Simulation summary

| crystal | space group | case | method | remark | result | expt. |
|---|---|---|---|---|---|---|
| GaBP2 | P-4m2 | -0.5% uniaxial strain along [001] | r2SCAN meta-GGA | - | lowest ω_opt(Γ) (< 0 if imaginary) 183.3 cm^-1; mean phonon thermal conductivity κph at a temperature of 300 K 82.31 W/m·K; basal-plane (⊥ c) lattice thermal conductivity at T = 300 K 90.39 W/m·K; κL along the c axis at 300 K 66.17 W/m·K; directionally averaged lattice thermal conductivity at 300 K without isotope scattering 89.64 W/m·K | - |
| PdAu₂Zn | #99 | - | DFT-LDA | doubtful: it includes the strain energy of another functional's geometry | E_f -0.24 eV per atom | - |
| Mg₃Mn₃Se₄Te₂ | #156 | - | PBEsol+DMFT | not the ground state | largest paramagnetic-state d-shell local moment at long times 4.837 μB; maximum instantaneous local moment of a d shell 4.853 μB | - |
| MoTa₂VC₂ | #6 | - | r2SCAN-L | - | DOS near EF (about ±0.2 eV) 0.449 states/eV per atom | - |
| Ti4STe7 | P3m1 | - | r2SCAN+rVV10 | - | bulk modulus B 33 GPa | - |
| WNi₃ | #166 | - | DFT-LDA | - | DOS near EF (about ±0.4 eV) 1.705 states/eV per atom; highest spin moment of any atom 0.001 μB | - |
| PtSeSO8 | Cm | +1.6% biaxial strain in the (010) plane, other dimensions held | PET-OMat-S+D3(BJ) (machine-learned potential) | - | lowest ω_opt(Γ) (< 0 if imaginary) 40.57 cm^-1 | - |
| LN-type ZnTiO₃ | - | - | DD-r2SCANH | - | computed band-gap energy 4.96 eV | ZnTiO3 (R-3): band gap 3.06 eV |
| Mg3BN3 | P63/mmc | - | DFT-LDA | - | E_f -1.08 eV per atom | - |
| CsHHfF₆ | #1 | - | r2SCAN meta-GGA | doubtful | hole effective mass (harmonic mean over directions) 6.606 m_0 | - |
| SnB₂TiS₆ | #148 | biaxial ε∥ = -0.5%, (0001) plane | HSEsol | - | V/N 19.5 Å³ per atom | - |
| rocksalt MgSe | #225 | +2.4% [001] uniaxial strain | DFT-LDA | without LO-TO splitting | top zone-centre optical mode 208 cm^-1 | - |